Simulation summary

rhombohedral Sc$_{8}$P$_{3}$Te$_{3}$S [R$\bar{3}$m], neutral vacancy on the Sc sublattice (5-fold site), relative to the pure elements, supercell of 30 atoms | GGA-PBEsol | formation energy 2.5 eV
orthorhombic Sr$_{2}$AuZn$_{3}$ [Fmmm], neutral vacancy on the Zn sublattice (site 2 of 2), relative to the pure elements, supercell of 36 atoms | r2SCAN+SOC (remark: doubtful: it includes the strain energy of another functional's geometry) | formation energy 0.8 eV
monoclinic ordered In$_{0.375}$Ga$_{0.375}$Al$_{0.25}$Sb [Cm], neutral interstitial F atom, relative to the pure elements, supercell of 48 atoms | rMS-RPBEl (remark: doubtful: it includes the strain energy of another functional's geometry) | formation energy -1.9 eV
monoclinic MnAlB [C2/m], neutral vacancy on the Al sublattice, relative to the pure elements, supercell of 36 atoms | MACE-MPA-0 (machine-learned potential) | formation energy 1.6 eV
triclinic Pt$_{2}$Au$_{13}$ [P$\bar{1}$], neutral vacancy on the Au sublattice (site 6 of 7), 30-atom simulation cell, Au-rich chemical potentials | PET-OMAD-S (machine-learned potential) | formation energy 0.8 eV
monoclinic CaMg$_{2}$Zn$_{9}$ [C2/m], neutral vacancy on the Zn sublattice (site 2 of 3), relative to the pure elements, supercell of 36 atoms | r²SCAN | formation energy 0.5 eV
AgCuIn4 [Cccm], neutral Cu interstitial, 36-atom cell, from the pure elements | GGA-PBEsol | formation energy 0.8 eV
monoclinic SrMg$_{6}$La$_{5}$ [C2/m], neutral vacancy on the Mg sublattice (next to 6 La, 6 Mg and 2 Sr), relative to the pure elements, supercell of 24 atoms | r2SCAN+SOC (remark: doubtful: it includes the strain energy of another functional's geometry) | formation energy 1.1 eV
trigonal Ti$_{6}$GeSi$_{2}$ [P31m], neutral vacancy on the Ti sublattice (4-fold site), relative to the pure elements, supercell of 54 atoms | r2SCAN+SOC | formation energy 2.6 eV
La4SbP2Se [P2/m], neutral Sb-on-Se antisite, 32-atom cell, from the pure elements | HSE (remark: doubtful: it includes the strain energy of another functional's geometry) | formation energy 1.7 eV
tetragonal Ba$_{2}$Ti$_{2}$O$_{5}$ [P4/mmm], neutral Ti self-interstitial, relative to the pure elements, supercell of 36 atoms | GGA-PBEsol | formation energy 4.2 eV
orthorhombic B$_{4}$P$_{3}$Sb [Amm2], neutral vacancy on the P sublattice (site 1 of 2), relative to the pure elements, supercell of 64 atoms | r2SCAN+rVV10 | formation energy 2.2 eV
spinel MnO$_{2}$, neutral vacancy on the Mn sublattice, 24-atom simulation cell, O-rich chemical potentials | r²SCAN (remark: not the ground state) | formation energy 3.9 eV
monoclinic AlNbO$_{4}$ [C2/c], neutral vacancy on the Nb sublattice, relative to the pure elements, supercell of 24 atoms | MS1 (remark: doubtful: it includes the strain energy of another functional's geometry) | formation energy 15.2 eV
tetragonal Zr$_{2}$PdNiCu$_{2}$Ga$_{2}$ [P$\bar{4}$m2], neutral vacancy on the Cu sublattice (8-fold site), relative to the pure elements, supercell of 32 atoms | r²SCAN | formation energy -0.1 eV
Sr3CaAg4 [P4/mmm], neutral Sr vacancy (site 1 of 3), 32-atom cell, from the pure elements | SCAN+rVV10 (remark: doubtful: it includes the strain energy of another functional's geometry) | formation energy 1.6 eV